MoPt5 [Cmmm], (100) surface, 7.8 Å film by r2SCAN meta-GGA => nearest-neighbor distance averaged over all atoms 2.641 Å, distance between the top and bottom atomic planes of the slab 6.034 Å, closest atom–atom distance 2.589 Å
Ti3Ni3GeSi2 [P-62m], (10-10) surface, 15.8 Å film by HSEsol (remark: doubtful: it includes the strain energy of another functional's geometry) => γ_surf 3.02 J/m2
CuTlF3 [I4/mcm], neutral thallium monovacancy, 30-atom cell by TM (remark: doubtful: the average over energy may be far from the value at the Fermi level itself, and can even change the other way) => DOS within ~0.4 eV of EF 0.333 states/eV per atom
PdY2Ca [P4/mmm], (1 1 0) facet, 5.0 Å film by r2SCAN meta-GGA => nearest-neighbor distance averaged over all atoms 2.967 Å, distance between the top and bottom atomic planes of the slab 2.594 Å, closest atom–atom distance 2.749 Å
Cu3MgCa2As4 [P-4m2], nickel substitutional on copper (4-fold site), 1 in 12 by AM05 => DOS within ~0.4 eV of EF 0.217 states/eV per atom
Al7P4As2Sb [R3m], neutral P vacancy (site 3 of 4), 56-atom cell by r2SCAN+D4 (remark: doubtful) => total magnetization of the cell 0.333 μ_B, maximum spin magnetic moment on a single atom 0.032 μ_B
D024 Pt3Ti [P63/mmc], germanium substitutional on titanium (site 2 of 2), 1 in 12 by r2SCAN meta-GGA => DOS within ~0.4 eV of EF 0.489 states/eV per atom
InNbO3, neutral In vacancy in a sheet, 30-atom cell by DFT (PBEsol) => total magnetization of the cell 1 μ_B
Al4GaAs5 [I-4m2] by DFT (PBEsol) => lowest q = 0 optical phonon frequency ν_opt (minus sign if imaginary) 64.14 cm⁻¹
V2ZrHfSe8 [C2/m] by rVV10 => net magnetization 0.19 μB/atom
Ga6HgAg3Ba2 [P-6m2] by DFT (PBEsol) => bulk modulus B 62 GPa
CoSc4Sb [C2/c], (0 0 1) facet, 12.6 Å film by r2SCAN meta-GGA => γ_surf 1.38 J/m2
GaPt2Zr2 [C2/c], (1 0 0) facet, 4.4 Å film by r2SCAN meta-GGA => nearest-neighbor distance averaged over all atoms 2.537 Å, distance between the top and bottom atomic planes of the slab 2.621 Å, closest atom–atom distance 2.518 Å
BiAsS3 [Pnma], (0 0 1) facet, 19.5 Å film by HSE06 hybrid DFT => computed lowest direct bandgap 1.580 eV
CoRuSc6 [I4/mmm] by DFT (PBEsol) => speed of sound (shear waves, polycrystal) 2.528 km s⁻¹, θD from the mean sound velocity 311.9 K
NbFeSr2O6 [P21/c] by r2SCAN+rVV10 (remark: not the ground state) => computed VBM–CBM gap 0.98 eV; vs observed: NbFeSr2O6 (cubic double perovskite, Fm-3m): band gap 2.06 eV
SbTe [P-3m1] by HSE06+D3(BJ) => computed highest occupied to lowest unoccupied eigenvalue gap 0.051 eV
Al2Au4ScMg [R-3m], neutral antisite aluminum on the gold sublattice (next to 4 Al, 6 Au, 3 Mg and 1 Sc), 32-atom cell by WC => DOS within ~0.4 eV of EF 0.374 states/eV per atom
IrMoV14 [P4/mmm], neutral vanadium monovacancy (site 1 of 5), 32-atom cell, from the pure elements by DFT (PBEsol) => defect formation energy 3.22 eV
diamond cubic Sn, substitutional yttrium impurity, 1 in 32 by HSEsol (remark: doubtful) => DOS within ~0.4 eV of EF 0.182 states/eV per atom
Zr5HfC4 [C2/m] by optB88-vdW (remark: doubtful: it includes the strain energy of another functional's geometry) => ΔHf -0.87 eV/atom
Li3Y2La [P4/mmm] by rSCAN => computed VBM–CBM gap 0.00 eV
Al2Ta2Hf, film with its surfaces parallel to the (100) planes, about 11 Å thick (on the ordered crystal's own axes), with Ga for the outermost Al by HSE06 hybrid DFT => WF 4.17 eV
TiSi4TaC6 [P3m1], Ge substituting for Si (site 1 of 4), 1 in 16 by DFT (PBEsol) => DOS within ~0.4 eV of EF 0.177 states/eV per atom
Ti2HfSb [Cmcm], (0 0 1) facet, 3.9 Å film by r2SCAN meta-GGA => γ_surf 1.82 J/m2
RbVBr3 [P63/mmc], neutral V vacancy, 30-atom cell, from the pure elements by DFT (PBEsol) => defect formation energy -1.02 eV
In2Ba3O4S2 [I4/mmm] by r2SCAN meta-GGA => volume per atom 20.1 A^3/atom
In2Zr, film with its surfaces parallel to the (001) planes, about 14 Å thick, with Zn for the outermost In by HISS => computed VBM–CBM gap 0.00 eV
InAu [P63/mmc], mercury substitutional on indium, 1 in 16 by DFT (PBEsol) => ΔE_sub 0.53 eV
In4Pd3NiSr4 [Pm] by r2SCAN meta-GGA => mean interatomic distance between palladium and its 9 nearest neighbouring atoms 3.068 Å, mean interatomic distance between nickel and its 9 nearest neighbouring atoms 3.031 Å
In2CuPd9 [P4/mmm], neutral palladium monovacancy (site 4 of 4), 24-atom cell by BEEF-vdW => DOS within ~0.4 eV of EF 0.773 states/eV per atom
TiSiO4 [P-421m] by r2SCAN meta-GGA => ΔHf -3.02 eV/atom